First-principles data

Q: What does r²SCAN+D3(BJ) give for InSb3STe5 [Pm] (at the lattice parameters of BiSb3STe5)?
A: The mean distance to the nearest neighbour is 2.870 Å and the mean distance from the In site to its 6 nearest neighbours is 2.929 Å.

Task: estimate the PBEsol result for SrRh4P3 [P4/mmm].
Answer: resistivity at 300 K 22.4 μΩ cm